Simulation summary

## Ca/Zr co-substituted wurtzite GaN with cation-site fractions of 25% Ca and 25% Zr, no applied stress, one SQS realization with cell contents Ga₂₄Ca₁₂Zr₁₂N₄₈, uniformly poled (one domain)
DFT (LDA) results
remark: not checked against measurements
elastic stiffness C11: 214 GPa
elastic stiffness C12: 130 GPa
elastic stiffness C13: 112 GPa
elastic stiffness C33: 131 GPa
elastic stiffness C44: 61 GPa

## elementary step CHCO* + * → CH* + CO* on Ni(111)
harmonic transition-state theory on r²SCAN+rVV10//rev-vdW-DF2 results
remark: the same calculation in rev-vdW-DF2 missed its lab check on barriers
log10(k1/s⁻¹), forward step, T = 200 °C: 8.3
log10(k1/s⁻¹), forward step, T = 300 °C: 9.2
log10(k1/s⁻¹), forward step, T = 400 °C: 9.8
lg(k_rev/s⁻¹) at 300 °C, site-normalised, unit coverages: 3.7